DFT results

zinc cyanamide (No. 122); a calculation of effective masses (r2SCAN on HSE06's structure, without spin-orbit coupling); avg. mh*: 2.31 m_e; electron effective mass for density of states calculations: 0.79 m_e; effective electron mass mn* in the direction of lowest mass: 0.77 m_e; electron effective mass in the heaviest direction: 0.84 m_e; CB to CB+1 separation ΔE at the CBM k-point: 1.06 eV; valence-band DOS effective mass: 8.72 m_e
perovskite samarium chromite; r2SCAN, averaged at 300 K; avg. mh*: 4.38 m_e
LuSr₂SbO₆ (No. 14); a calculation of effective masses (r2SCAN on HSE06's structure, without spin-orbit coupling); avg. mh*: 2.41 m_e; electron effective mass for density of states calculations: 0.40 m_e; effective electron mass mn* in the direction of lowest mass: 0.40 m_e; electron effective mass in the heaviest direction: 0.42 m_e; CB to CB+1 separation ΔE at the CBM k-point: 0.46 eV; valence-band DOS effective mass: 3.14 m_e
ilmenite-type magnesium metastannate; r2SCAN, averaged at 300 K; avg. mh*: 2.68 m_e
yttrium oxybromide (No. 166); r2SCAN, averaged at 300 K; avg. mh*: 2.08 m_e
Ta₂SrK₂O₇ (No. 139); a calculation of effective masses (r2SCAN on HSE06's structure, without spin-orbit coupling); avg. mh*: 3.90 m_e; electron effective mass for density of states calculations: 1.14 m_e; effective electron mass mn* in the direction of lowest mass: 0.31 m_e; CB to CB+1 separation ΔE at the CBM k-point: 0.11 eV; valence-band DOS effective mass: 6.99 m_e; minimum eigenvalue of the hole effective-mass tensor: 2.68 m_e
antimony triiodide (No. 194); r2SCAN+D4, averaged at 300 K; avg. mh*: 0.77 m_e
Rb2Ca(TeO3)2 (R-3m); r2SCAN, averaged at 300 K; avg. mh*: 5.49 m_e
calcium orthostannate (No. 55); r2SCAN, averaged at 300 K; avg. mh*: 3.02 m_e
In₂ICl (No. 166); r2SCAN+rVV10, averaged at 300 K; avg. mh*: 0.30 m_e
LaMgAsI2 (P3m1); r2SCAN+rVV10, averaged at 300 K; avg. mh*: 1.22 m_e
KFeSeS (C2/m); r2SCAN, averaged at 300 K; avg. mh*: 1.36 m_e
Zn₇O₆Cl₂ (No. 115); r2SCAN+rVV10, averaged at 300 K; avg. mh*: 1.64 m_e
ScZnNaTe₃ (No. 63); r2SCAN+rVV10, averaged at 300 K; avg. mh*: 0.48 m_e
Li₆GeBr₈ (No. 225); r2SCAN+rVV10, averaged at 300 K; avg. mh*: 1.73 m_e
TaHfCuS₅ (No. 36); r2SCAN+rVV10, averaged at 300 K; avg. mh*: 0.45 m_e